DFT results

[GGA-PBE] ScFeGe (P-62m), -0.8% uniaxial strain along [0001]: volume = 16.0 Å³ per atom
[MACE-MPA-0 (machine-learned potential)] monoclinic Cd3Mn3O8 (C2/m, #12): volume = 12.8 Å³ per atom
[r²SCAN] monoclinic Al3Cu3Ag2 (C2/m, #12): volume = 14.2 Å³ per atom
[GGA-PBEsol] tetragonal Ti2SrBaO6 (P4/mmm, #123), uniaxially strained by -3% along [001]: volume = 12.1 Å³ per atom
[GGA-PBE] Mg4HfN4 (P-43m): volume = 13.2 Å³ per atom
[GFN1-xTB (tight binding)] trigonal Ge5Si (P3m1, #156), (11-20) biaxial strain, ε = +0.75%: volume = 24.2 Å³ per atom
[GGA-PBE] tetragonal Mn4YSmGe4 (P4/mmm, #123): volume = 17.1 Å³ per atom
[rev-vdW-DF2] trigonal Cd2PI (P3m1, #156): volume = 31.9 Å³ per atom